Simulation summary

crystal	symmetry	system	method	remark	result
Ni2Si	Pnma	Sb migration by the vacancy mechanism, starting from Sb on Ni's site and a vacancy of Ni, whose lowest pair has Sb moved to Si's site, axes b < a < c	optB86b-vdW on r2SCAN geometries	not checked against measurements; the host rearranges differently round the pair and the lone vacancy	solute–vacancy binding enthalpy at 0 K (positive when the pair is bound) 0.68 eV
gaseous WBr4I	-	-	ωB97X-D3(BJ)	-	magnitude of the dipole moment 0.08 D
wurtzite AlN	-	Mg replacing Al complexed with O replacing N, charge +1, spin 1/2, about Cs symmetry, nucleus: Al with 4 N at 1.87 to 1.91 Å, 1.91 Å from the atom with the most spin	HSE06	the isotropic part lacks core polarization	²⁷Al Fermi contact coupling A_iso -26.5 MHz; ²⁷Al anisotropic hyperfine constant b (A∥ = a + 2b) 1.48 MHz
NiF2(110)	-	reaction Ni* + 2 F* + HNMe2(g) → Ni vacancy + NiF(NMe2)(g) + HF(g) at a top Ni atom (originally bonded to 5 F), 1.20 nm² cell	RPBE//r2SCAN+rVV10	r2SCAN+rVV10 missed its lab check on which materials etch	energy change of the overall reaction per etched atom 2.79 eV
Cu-Al compound CuAl2	I4/mcm	O-S interstitial pair, θ phase structure, 96-site supercell, 2.84 Å apart, sharing 2 host neighbours, O beside 4 Al, S beside 4 Al	r²SCAN	-	relaxation volume difference ΔΩ_rel (pair minus sum of isolated defects) -0.7 Å3; maximum host-atom displacement 0.60 angstrom; minimum O-Al distance 1.84 angstrom; minimum S-Al distance 2.25 angstrom
an O vacancy near the interface of orthorhombic HfO2(100) on amorphous SiO2	-	5.0 Å into the amorphous SiO2 from interface 1, total charge 0, reaction: Si-Si + a free H atom → Si• + H-Si, or a bridge of H	r2SCAN+rVV10 + transition-state theory with a kT/h prefactor	one path at one site in one model; an end point may not be fully relaxed; may include a change elsewhere in the stack; not checked against measurements	base-10 logarithm of the reverse rate constant (s⁻¹) including zero-point energy at 125 °C -2.8; base-10 logarithm of the reverse rate constant (s⁻¹) including zero-point energy at 400 °C 3.8
amorphous In-Zn-O with In:Zn = 2:1	-	In atom (bonded to 6 O; 2.64 Å from the defect) at interstitial H (charge +1; as a hydroxyl; nearest metals In at 2.6 Å, In at 2.6 Å, In at 2.7 Å, Zn at 2.8 Å and Zn at 2.9 Å)	r²SCAN	such values missed their lab check, which had only other elements; a learned potential made the glass; the sign means little, as η is near 1	nuclear quadrupole interaction constant C_Q(¹¹⁵In) -112 MHz; electric field gradient asymmetry parameter 0.96
SiH2Cl2 + CH3C(O)OH → SiHCl2OC(CH3)(O) + H2 (gas-phase protonolysis)	-	-	ωB97X-D3(BJ)	-	distance between the newly bonded Si and O atoms in the first product 1.67 angstrom; MBO of the newly formed Si–O bond in product 1 1.14; Hirshfeld charge of Si in the first product 0.41 e; length of the hydrogen–hydrogen bond formed in the second reaction product 0.76 angstrom; Mayer bond order of the newly formed hydrogen–hydrogen bond in the second product 1.00